Crystal & Space group & System & experiment & Theory & Result \\
\hline
CaCd4La & F-43m & - & - & PET-MAD-S 1.6 (machine-learned potential) & shear modulus (Hill average) 36.82 GPa; Young's modulus (Hill average) 90.35 GPa; elastic constant C11 103.0 GPa; elastic constant C12 31.16 GPa; elastic constant C44 37.44 GPa \\
Ti$_2$ZrHfN$_4$ & Cm & - & - & PET-MAD-S 1.6 (machine-learned potential) & shear modulus (Hill average) 140.6 GPa; Young's modulus (Hill average) 349.6 GPa; Poisson's ratio (Hill average) 0.243; longitudinal speed of sound in a polycrystal 7.152 km/s; transverse speed of sound in a polycrystal 4.169 km/s; elastic Debye temperature 622.6 K \\
Al$_2$GaAs$_2$Sb & P3m1 & - & - & r2SCAN meta-GGA & shear modulus (Hill average) 39.58 GPa; Young's modulus (Hill average) 98.71 GPa; elastic constant C11 123.0 GPa; elastic constant C12 37.38 GPa; elastic constant C13 32.02 GPa \\
ordered InGa$_{0.5}$Al$_{0.5}$S$_{3}$ & P-6m2 & - & - & MACE-MPA-0 (machine-learned potential) & shear modulus (Hill average) 30.59 GPa; Young's modulus (Hill average) 81.63 GPa; elastic constant C11 119.6 GPa; elastic constant C12 80.50 GPa; elastic constant C13 47.06 GPa; elastic constant C33 149.8 GPa \\
Hf3Nb2N5 & R-3m & - & - & PET-OMat-S (machine-learned potential) & shear modulus (Hill average) 122.2 GPa; Young's modulus (Hill average) 317.3 GPa; elastic constant C11 418.0 GPa; elastic constant C12 164.1 GPa; elastic constant C13 208.1 GPa; elastic constant C33 364.1 GPa \\
GaInNSb & R3m & - & - & PET-OMat-S (machine-learned potential) & shear modulus (Hill average) 21.12 GPa; Young's modulus (Hill average) 56.68 GPa; elastic constant C11 89.08 GPa; elastic constant C12 49.56 GPa; elastic constant C13 37.45 GPa; elastic constant C33 110.5 GPa \\
Mg3Bi & Pm-3m & on the lattice of Mg3Sb & - & PET-OMAD-S (machine-learned potential) & shear modulus (Hill average) 13.81 GPa; Young's modulus (Hill average) 38.25 GPa; elastic constant C11 70.79 GPa; elastic constant C12 47.71 GPa; elastic constant C44 15.57 GPa; Poisson's ratio (Hill average) 0.385 \\
Si$_4$Ge$_3$C & P-43m & - & - & GFN1-xTB (tight binding) & shear modulus (Hill average) 46.67 GPa; Young's modulus (Hill average) 121.1 GPa; elastic constant C11 144.1 GPa; elastic constant C12 77.21 GPa; elastic constant C44 58.33 GPa \\
fcc copper & - & - & shear modulus = 45 GPa (fcc), Young's modulus = 117 GPa (fcc), C11 = 168 GPa (fcc, single crystal, 298 K), C12 = 121 GPa (fcc, single crystal, 298 K), C44 = 75.4 GPa (single crystal, 298 K, adiabatic) & SevenNet-0 (machine-learned potential) & shear modulus (Hill average) 37.86 GPa; Young's modulus (Hill average) 104.4 GPa; elastic constant C11 175.8 GPa; elastic constant C12 126.6 GPa; elastic constant C44 50.50 GPa \\
BiGaO3 & R3c & - & - & MACE-MPA-0 (machine-learned potential) & shear modulus (Hill average) 40.21 GPa; Young's modulus (Hill average) 106.8 GPa; elastic constant C11 215.8 GPa; elastic constant C12 110.6 GPa; elastic constant C13 36.96 GPa; elastic constant C33 163.0 GPa \\
CdSnBr6 & R3 & - & - & PET-OMAD-S+D3(BJ) (machine-learned potential) & shear modulus (Hill average) 9.17 GPa; Young's modulus (Hill average) 23.36 GPa; elastic constant C11 35.09 GPa; elastic constant C12 14.07 GPa; elastic constant C13 7.98 GPa; elastic constant C33 26.95 GPa \\
RuTiCa$_2$O$_6$ & Fm-3m & - & - & SevenNet-0 (machine-learned potential) & shear modulus (Hill average) 67.65 GPa; Young's modulus (Hill average) 179.2 GPa; elastic constant C11 282.3 GPa; elastic constant C12 114.6 GPa; elastic constant C44 58.58 GPa; Poisson's ratio (Hill average) 0.325 \\